- Fr2MgSSe (Ima2, No. 46): HSE06 excess enthalpy over a mechanical mixture of Ibam Fr2MgS2 and Ibam Fr2MgSe2 2.792 meV per atom